Compound; Symmetry; Functional; Result
RbTlH2Cl4; I422; r2SCAN+rVV10; "nearest neighbours (H–Cl) 1.55 Å; nearest neighbours (Rb–Cl) 3.31 Å; nearest neighbours (Tl–Cl) 3.31 Å"
VZnGa2; I-4m2; r2SCAN; "nearest neighbours (V–Ga) 2.60 Å; nearest neighbours (Zn–Ga) 2.60 Å"
Cu2InBS4; I-4; r2SCAN; "nearest neighbours (B–S) 1.95 Å; nearest neighbours (Cu–S) 2.28 Å; nearest neighbours (In–S) 2.47 Å"
Ba4MnSb3O12; Im-3m; r2SCAN+U; "nearest neighbours (Sb–O) 1.98 Å; nearest neighbours (Mn–O) 2.17 Å; nearest neighbours (Ba–O) 2.94 Å"
delta3-MoN; -; r2SCAN; nearest neighbours (Mo–N) 2.13 Å
Ag2GeTeO6; R3; r2SCAN; "nearest neighbours (Ge–O) 1.89 Å; nearest neighbours (Te–O) 1.93 Å; nearest neighbours (Ag–O) 2.38 Å"
BiScO3; C2/m; r2SCAN; "nearest neighbours (Sc–O) 2.09 Å; nearest neighbours (Bi–O) 2.11 Å"
ErFe3(BO3)4; R32; r2SCAN+U; "nearest neighbours (B–O) 1.37 Å; nearest neighbours (Fe–O) 1.99 Å; nearest neighbours (Er–O) 2.32 Å"
La3Ni2O7; Cmcm; r2SCAN+U; "nearest neighbours (Ni–O) 1.94 Å; nearest neighbours (La–O) 2.38 Å"
Sr4ZnRe2O12; R-3m; r2SCAN; "nearest neighbours (Re–O) 1.82 Å; nearest neighbours (Zn–O) 2.05 Å; nearest neighbours (Sr–O) 2.67 Å"
Ho3GaO6; Cmc21; r2SCAN; "nearest neighbours (Ga–O) 1.83 Å; nearest neighbours (Ho–O) 2.18 Å"
X1-La2SiO5; -; r2SCAN; "nearest neighbours (Si–O) 1.63 Å; nearest neighbours (La–O) 2.28 Å"
Ba2PrNbO6; R-3; r2SCAN; "nearest neighbours (Nb–O) 2.00 Å; nearest neighbours (Pr–O) 2.37 Å; nearest neighbours (Ba–O) 2.72 Å"
ThCr2Si2-type BaRh2As2; I4/mmm; r2SCAN; "nearest neighbours (Rh–As) 2.45 Å; nearest neighbours (Ba–As) 3.43 Å"
CrP3O9; Cc; r2SCAN+U; "nearest neighbours (P–O) 1.48 Å; nearest neighbours (Cr–O) 1.96 Å"
post-aragonite BaCO3; -; r2SCAN; "nearest neighbours (C–O) 1.29 Å; nearest neighbours (Ba–O) 2.80 Å"
Cu2HgSnTe2S2; C2; r2SCAN+rVV10; "nearest neighbours (Cu–S) 2.27 Å; nearest neighbours (Sn–S) 2.48 Å; nearest neighbours (Cu–Te) 2.60 Å; nearest neighbours (Hg–S) 2.61 Å"
AuSeO3; P-1; r2SCAN+rVV10; "nearest neighbours (Se–O) 1.68 Å; nearest neighbours (Au–O) 1.99 Å"
CuGaTeS; I212121; r2SCAN; "nearest neighbours (Cu–S) 2.33 Å; nearest neighbours (Ga–S) 2.36 Å; nearest neighbours (Cu–Te) 2.57 Å"
Rb6Au2I3Br; C2/m; r2SCAN+rVV10; "nearest neighbours (Rb–Br) 3.45 Å; nearest neighbours (Rb–Au) 3.47 Å; nearest neighbours (Rb–I) 3.61 Å"
P2TeO7; P-1; r2SCAN; "nearest neighbours (P–O) 1.48 Å; nearest neighbours (Te–O) 1.97 Å"
Ba4Mn3HfO12; R-3m; r2SCAN+U; "nearest neighbours (Mn–O) 1.89 Å; nearest neighbours (Hf–O) 2.08 Å; nearest neighbours (Ba–O) 2.82 Å"
MnRhTiSe4; Cm; r2SCAN; "nearest neighbours (Ti–Se) 2.42 Å; nearest neighbours (Rh–Se) 2.50 Å; nearest neighbours (Mn–Se) 2.60 Å"
C10H26O6P2Sn; P-1; r2SCAN+rVV10; "nearest neighbours (H–C) 1.09 Å; nearest neighbours (H–P) 1.40 Å; nearest neighbours (C–O) 1.44 Å; nearest neighbours (P–O) 1.50 Å; nearest neighbours (Sn–C) 2.13 Å"
AuSb2F12; P-1; r2SCAN+rVV10; "nearest neighbours (Sb–F) 1.85 Å; nearest neighbours (Au–F) 2.12 Å"
NaAl(CO3)(OH)2; Imma; r2SCAN; "nearest neighbours (H–O) 0.98 Å; nearest neighbours (C–O) 1.26 Å; nearest neighbours (Al–O) 1.88 Å; nearest neighbours (Na–O) 2.38 Å"
SiAs4Se8; F-43m; r2SCAN+rVV10; "nearest neighbours (Si–Se) 2.28 Å; nearest neighbours (As–Se) 2.56 Å"
Mg2FeSbO6; R3; r2SCAN+U; "nearest neighbours (Sb–O) 1.96 Å; nearest neighbours (Fe–O) 1.97 Å; nearest neighbours (Mg–O) 2.03 Å"
Y6PdBr10; P-1; r2SCAN+rVV10; "nearest neighbours (Y–Pd) 2.68 Å; nearest neighbours (Y–Br) 2.81 Å"
BaFe2As2; I4/mmm; r2SCAN; "nearest neighbours (Fe–As) 2.45 Å; nearest neighbours (Ba–As) 3.44 Å"
RuSbO4; I41md; r2SCAN; "nearest neighbours (Ru–O) 2.00 Å; nearest neighbours (Sb–O) 2.00 Å"
HgSnS; Cmcm; r2SCAN+rVV10; "nearest neighbours (Sn–S) 2.59 Å; nearest neighbours (Hg–Hg) 2.93 Å"